Simulation summary

[r²SCAN+rVV10 shifted to the HSE06 gap] CsY(SeO3)Cl2 [P2_1/c, No. 14]: onset of direct absorption at 1 per μm = 6.01 eV, calculated onset above band gap = 0.05 eV, onset of direct absorption at 10 per μm = 6.39 eV, direct absorption at 589 nm = 0.00 per μm, efficiency of an ideal solar cell 0.5 μm thick by direct absorption = 0.0 %
[r²SCAN shifted to the HSE06 gap] Rb3BeH5 [I4/mcm]: onset of direct absorption at 1 per μm = 4.50 eV, calculated onset above band gap = 0.04 eV, onset of direct absorption at 10 per μm = 5.73 eV, direct absorption at 589 nm = 0.00 per μm, efficiency of an ideal solar cell 0.5 μm thick by direct absorption = 0.0 %
[r²SCAN+U shifted to the HSE06 gap] MgCo2V2O8 [Pm, No. 6]: onset of direct absorption at 1 per μm = 3.78 eV, calculated onset above band gap = 0.17 eV, onset of direct absorption at 10 per μm = 4.01 eV, direct absorption at 589 nm = 0.00 per μm, efficiency of an ideal solar cell 0.5 μm thick by direct absorption = 0.4 %
[r²SCAN+rVV10 shifted to the HSE06 gap] Ba4In2Te2S5 [P4/mbm]: onset of direct absorption at 1 per μm = 3.28 eV, calculated onset above band gap = 0.38 eV, onset of direct absorption at 10 per μm = 3.52 eV, direct absorption at 589 nm = 0.00 per μm, efficiency of an ideal solar cell 0.5 μm thick by direct absorption = 2.4 %